Calculated properties

Q: What does DFT (PBEsol) give for monoclinic Zr₂Ti₂CoPt (C2/m, #12) (under biaxial strain of +2% in the (100) plane, other dimensions fixed)?
A: The D(E) averaged from about 0.2 eV below to about 0.2 eV above E_F is 0.963 states/eV per atom, the strain energy is 13.22 meV/atom and the mean in-plane normal stress in the tension-positive convention is 6.444 GPa.

Q: What does AM05 give for La6ZnInC2 (P4/mmm) (on the lattice of La6CdInC2)?
A: The D(E) averaged from about 0.2 eV below to about 0.2 eV above E_F is 1.019 states/eV per atom.

Q: What does RPBE give for tetragonal Tc₂Al (I4/mmm, #139) (under uniaxial strain of -1.5% in the [001] direction)?
A: The D(E) averaged from about 0.2 eV below to about 0.2 eV above E_F is 0.547 states/eV per atom and the average Fermi velocity is 4.371 10⁵ m/s.

Task: estimate the DFT (PBEsol) result for monoclinic Zr₆AlSb (C2/m, #12) (under biaxial strain of -2% in the (001) plane).
Answer: D(E) averaged from about 0.2 eV below to about 0.2 eV above E_F 1.132 states/eV per atom, strain energy 5.229 meV/atom and mean in-plane normal stress in the tension-positive convention -1.876 GPa

Q: What does DFT (PBEsol) give for ZrTiSiGe (Pmmm) (+3% uniaxial strain along [001], other dimensions held)?
A: The D(E) averaged from about 0.2 eV below to about 0.2 eV above E_F is 0.547 states/eV per atom, the average Fermi velocity is 3.603 10⁵ m/s, the strain energy is 4.762 meV/atom and the σ_uniaxial (tensile > 0) is 3.516 GPa.

Q: What does DFT (r2SCAN) give for Pb4C3Ge (P-4m2) (-2% biaxial strain in the (001) plane)?
A: The D(E) averaged from about 0.2 eV below to about 0.2 eV above E_F is 0.154 states/eV per atom and the mean in-plane normal stress in the tension-positive convention is -2.175 GPa.

Q: What does PBEsol+SOC give for tetragonal Mg₄Bi₂Se (P4/mmm, #123)?
A: The D(E) averaged from about 0.2 eV below to about 0.2 eV above E_F is 0.380 states/eV per atom.

Task: estimate the revTPSS result for orthorhombic TiTaWMo (Cmm2, #35) (under biaxial strain of +1.6% in the (010) plane).
Answer: D(E) averaged from about 0.2 eV below to about 0.2 eV above E_F 1.054 states/eV per atom